Calculated properties

rhombohedral NaSbSe2 (space group R-3m)
functional: PET-OMat-S (machine-learned potential)
elastic constant C44: 19.13 GPa
Poisson's ratio from the Hill-averaged bulk and shear moduli: 0.264
polycrystalline longitudinal sound velocity: 3.635 km s⁻¹
shear sound speed (polycrystalline): 2.058 km s⁻¹
elastic Debye temperature θD: 228.7 K

rhombohedral In7As3Bi4 (space group R3m)
functional: PET-OMAD-S (machine-learned potential)
elastic constant C44: 15.16 GPa
Poisson's ratio from the Hill-averaged bulk and shear moduli: 0.328
polycrystalline longitudinal sound velocity: 3.065 km s⁻¹
shear sound speed (polycrystalline): 1.550 km s⁻¹
elastic Debye temperature θD: 160.4 K

rhombohedral WPt3 intermetallic (space group R-3m)
functional: MACE-MPA-0 (machine-learned potential)
elastic constant C44: 61.59 GPa
Poisson's ratio from the Hill-averaged bulk and shear moduli: 0.369
polycrystalline longitudinal sound velocity: 4.265 km s⁻¹
shear sound speed (polycrystalline): 1.943 km s⁻¹
elastic Debye temperature θD: 260.4 K

tetragonal Pu3Ge (plutonium germanide) (space group P4mm)
functional: PET-OMat-S (machine-learned potential)
remark: doubtful
elastic constant C44: 62.26 GPa
largest normal-mode wavenumber at the simulation cell's Brillouin-zone center: 155.8 cm^-1
Poisson's ratio from the Hill-averaged bulk and shear moduli: 0.110
polycrystalline longitudinal sound velocity: 2.404 km s⁻¹
shear sound speed (polycrystalline): 1.591 km s⁻¹
elastic Debye temperature θD: 185.7 K

HfSiS (space group P4/nmm)
functional: PBEsol
elastic constant C44: 97.91 GPa
Poisson's ratio from the Hill-averaged bulk and shear moduli: 0.221
polycrystalline longitudinal sound velocity: 5.916 km s⁻¹
shear sound speed (polycrystalline): 3.538 km s⁻¹
elastic Debye temperature θD: 460.2 K

tetragonal V5Cr3 intermetallic (space group P4/mmm)
functional: PET-OMat-S (machine-learned potential)
elastic constant C44: 9.74 GPa
Poisson's ratio from the Hill-averaged bulk and shear moduli: 0.428

tetragonal Rb2CdSiTe4 (space group I-42m)
functional: PET-OMAD-S (machine-learned potential)
elastic constant C44: 5.75 GPa
Poisson's ratio from the Hill-averaged bulk and shear moduli: 0.282
polycrystalline longitudinal sound velocity: 2.363 km s⁻¹
shear sound speed (polycrystalline): 1.301 km s⁻¹
elastic Debye temperature θD: 133.3 K

tetragonal MnRu2PtNi4 intermetallic (space group P4/mmm)
functional: PBEsol
elastic constant C44: 161.3 GPa
Poisson's ratio from the Hill-averaged bulk and shear moduli: 0.301
polycrystalline longitudinal sound velocity: 5.769 km s⁻¹
shear sound speed (polycrystalline): 3.078 km s⁻¹
elastic Debye temperature θD: 448.1 K

rhombohedral Y4Ag2InGa intermetallic (space group R-3m)
functional: PET-OMat-S (machine-learned potential)
elastic constant C44: 25.20 GPa
Poisson's ratio from the Hill-averaged bulk and shear moduli: 0.305
polycrystalline longitudinal sound velocity: 3.956 km s⁻¹
shear sound speed (polycrystalline): 2.094 km s⁻¹
elastic Debye temperature θD: 239.3 K

rhombohedral ZnCoCr3AlSe8 (space group R3m)
functional: MACE-MPA-0 (machine-learned potential)
remark: not the ground state
elastic constant C44: 25.44 GPa
Poisson's ratio from the Hill-averaged bulk and shear moduli: 0.317
polycrystalline longitudinal sound velocity: 4.423 km s⁻¹
shear sound speed (polycrystalline): 2.290 km s⁻¹
elastic Debye temperature θD: 277.4 K

tetragonal Zr4MoGa intermetallic (space group P4/mcc)
functional: MACE-MPA-0 (machine-learned potential)
elastic constant C44: 41.36 GPa
Poisson's ratio from the Hill-averaged bulk and shear moduli: 0.372
polycrystalline longitudinal sound velocity: 4.444 km s⁻¹
shear sound speed (polycrystalline): 2.005 km s⁻¹
elastic Debye temperature θD: 244.8 K

trigonal Ga2Al4As5P (space group P3m1)
functional: PET-OMat-S (machine-learned potential)
elastic constant C44: 33.90 GPa
Poisson's ratio from the Hill-averaged bulk and shear moduli: 0.246
hardness (Vickers, empirical estimate): 6.078 GPa
polycrystalline longitudinal sound velocity: 5.531 km s⁻¹
shear sound speed (polycrystalline): 3.211 km s⁻¹
elastic Debye temperature θD: 372.2 K

tetragonal Fe7Pt intermetallic (space group I4/mmm)
functional: PBEsol
elastic constant C44: 123.4 GPa
Poisson's ratio from the Hill-averaged bulk and shear moduli: 0.302
polycrystalline longitudinal sound velocity: 5.517 km s⁻¹
shear sound speed (polycrystalline): 2.936 km s⁻¹
elastic Debye temperature θD: 428.9 K

tetragonal La2Sc2In2O (lanthanum scandium indium oxide) (space group I4/mmm)
functional: SevenNet-l3i5 (machine-learned potential)
elastic constant C44: 7.55 GPa
Poisson's ratio from the Hill-averaged bulk and shear moduli: 0.387
polycrystalline longitudinal sound velocity: 3.813 km s⁻¹
shear sound speed (polycrystalline): 1.636 km s⁻¹
elastic Debye temperature θD: 188.6 K

rhombohedral ScInO3 (scandium indium oxide) (space group R-3)
functional: MACE-MPA-0 (machine-learned potential)
elastic constant C44: 42.66 GPa
Poisson's ratio from the Hill-averaged bulk and shear moduli: 0.295
polycrystalline longitudinal sound velocity: 6.219 km s⁻¹
shear sound speed (polycrystalline): 3.356 km s⁻¹
elastic Debye temperature θD: 468.1 K

trigonal LaNiO6Br (space group P312), same cell size and shape as LaNiO6I
functional: CHGNet 0.3.0 (machine-learned potential)
elastic constant C44: 28.23 GPa
Poisson's ratio from the Hill-averaged bulk and shear moduli: 0.332
polycrystalline longitudinal sound velocity: 4.917 km s⁻¹
shear sound speed (polycrystalline): 2.467 km s⁻¹
elastic Debye temperature θD: 343.5 K

cubic Hf5SnN8 (hafnium tin nitride) (space group F-43m)
functional: HSE06
elastic constant C44: 132.8 GPa
Poisson's ratio from the Hill-averaged bulk and shear moduli: 0.286
polycrystalline longitudinal sound velocity: 6.071 km s⁻¹
shear sound speed (polycrystalline): 3.322 km s⁻¹
elastic Debye temperature θD: 466.6 K

tetragonal LaAgO (lanthanum silver oxide) (space group P4/nmm)
functional: MACE-MPA-0 (machine-learned potential)
elastic constant C44: 18.62 GPa
Poisson's ratio from the Hill-averaged bulk and shear moduli: 0.284
polycrystalline longitudinal sound velocity: 3.601 km s⁻¹
shear sound speed (polycrystalline): 1.978 km s⁻¹
elastic Debye temperature θD: 236.9 K

hexagonal NpCl3 (neptunium chloride) (space group P6_3/m)
functional: SevenNet-l3i5 (machine-learned potential)
elastic constant C44: 18.60 GPa
Poisson's ratio from the Hill-averaged bulk and shear moduli: 0.291
polycrystalline longitudinal sound velocity: 2.851 km s⁻¹
shear sound speed (polycrystalline): 1.547 km s⁻¹
elastic Debye temperature θD: 174.1 K

trigonal PdAuP2 (palladium gold phosphide) (space group P-3m1), 2 GPa
functional: r2SCAN
elastic constant C44: -12.73 GPa

hexagonal ZrSi2 (zirconium silicide) (space group P6_422), same cell size and shape as TaSi2
functional: PET-OMat-S (machine-learned potential)
elastic constant C44: 75.29 GPa
Poisson's ratio from the Hill-averaged bulk and shear moduli: 0.283
polycrystalline longitudinal sound velocity: 7.806 km s⁻¹
shear sound speed (polycrystalline): 4.292 km s⁻¹
elastic Debye temperature θD: 581.4 K
measured: unstrained ZrSi2 (Cmcm): Poisson's ratio = 0.22, Debye temperature = 678 K

tetragonal Co3Mn2Pd2Ni intermetallic (space group P-4m2)
functional: MACE-MPA-0 (machine-learned potential)
elastic constant C44: 91.78 GPa
Poisson's ratio from the Hill-averaged bulk and shear moduli: 0.293
polycrystalline longitudinal sound velocity: 5.117 km s⁻¹
shear sound speed (polycrystalline): 2.771 km s⁻¹
elastic Debye temperature θD: 393.4 K

Hf7Ru (space group I4/mmm)
functional: MACE-MPA-0 (machine-learned potential)
remark: doubtful: it relaxed to a cell whose proportions differ from the given one's by over 8%
elastic constant C44: 31.60 GPa
Poisson's ratio from the Hill-averaged bulk and shear moduli: 0.391
polycrystalline longitudinal sound velocity: 3.411 km s⁻¹
shear sound speed (polycrystalline): 1.444 km s⁻¹
elastic Debye temperature θD: 176.9 K

tetragonal CePtPO (space group P4/nmm)
functional: SevenNet-0 (machine-learned potential)
elastic constant C44: 41.70 GPa
Poisson's ratio from the Hill-averaged bulk and shear moduli: 0.358
polycrystalline longitudinal sound velocity: 4.122 km s⁻¹
shear sound speed (polycrystalline): 1.939 km s⁻¹
elastic Debye temperature θD: 253.9 K

Zr3Si4C7 (space group R3m)
functional: SevenNet-0 (machine-learned potential)
elastic constant C44: 31.32 GPa
Poisson's ratio from the Hill-averaged bulk and shear moduli: 0.357
polycrystalline longitudinal sound velocity: 7.844 km s⁻¹
shear sound speed (polycrystalline): 3.695 km s⁻¹
elastic Debye temperature θD: 527.9 K

trigonal MgLaNi2P2 (magnesium lanthanum nickel phosphide) (space group P-3m1)
functional: SevenNet-l3i5 (machine-learned potential)
elastic constant C44: 54.45 GPa
Poisson's ratio from the Hill-averaged bulk and shear moduli: 0.333
polycrystalline longitudinal sound velocity: 5.724 km s⁻¹
shear sound speed (polycrystalline): 2.862 km s⁻¹
elastic Debye temperature θD: 378.7 K

tetragonal HfZrTi2Fe2Ru2 (space group P-4m2)
functional: SevenNet-l3i5 (machine-learned potential)
elastic constant C44: 30.97 GPa
Poisson's ratio from the Hill-averaged bulk and shear moduli: 0.413
polycrystalline longitudinal sound velocity: 5.046 km s⁻¹
shear sound speed (polycrystalline): 1.938 km s⁻¹
elastic Debye temperature θD: 263.0 K

tetragonal CrCuAl intermetallic (space group I4mm)
functional: MACE-MPA-0 (machine-learned potential)
remark: not the ground state; doubtful: it relaxed to a cell whose proportions differ from the given one's by over 8%
elastic constant C44: 101.7 GPa
Poisson's ratio from the Hill-averaged bulk and shear moduli: 0.324
polycrystalline longitudinal sound velocity: 5.016 km s⁻¹
shear sound speed (polycrystalline): 2.557 km s⁻¹
elastic Debye temperature θD: 364.6 K

trigonal Al4P2AsSb (space group P3m1)
functional: PET-OMat-S (machine-learned potential)
elastic constant C44: 31.87 GPa
Poisson's ratio from the Hill-averaged bulk and shear moduli: 0.271
hardness (Vickers, empirical estimate): 5.360 GPa
polycrystalline longitudinal sound velocity: 5.923 km s⁻¹
shear sound speed (polycrystalline): 3.321 km s⁻¹
elastic Debye temperature θD: 383.4 K

tetragonal AgMn2GaSe4 (silver manganese gallium selenide) (space group I-42m)
functional: PET-OMat-S (machine-learned potential)
remark: not the ground state
elastic constant C44: 21.49 GPa
Poisson's ratio from the Hill-averaged bulk and shear moduli: 0.357
polycrystalline longitudinal sound velocity: 3.799 km s⁻¹
shear sound speed (polycrystalline): 1.789 km s⁻¹
elastic Debye temperature θD: 203.3 K

Nb2AuAl3 (space group R-3m), on the lattice of Nb2NiAl3
functional: PBEsol
elastic constant C44: 143.6 GPa
Poisson's ratio from the Hill-averaged bulk and shear moduli: 0.246
polycrystalline longitudinal sound velocity: 6.892 km s⁻¹
shear sound speed (polycrystalline): 3.998 km s⁻¹
elastic Debye temperature θD: 540.0 K

tetragonal Ta2PdSb3 (tantalum palladium antimonide) (space group P-4m2)
functional: PET-OMat-S (machine-learned potential)
elastic constant C44: 62.18 GPa
Poisson's ratio from the Hill-averaged bulk and shear moduli: 0.301
polycrystalline longitudinal sound velocity: 4.255 km s⁻¹
shear sound speed (polycrystalline): 2.272 km s⁻¹
elastic Debye temperature θD: 275.2 K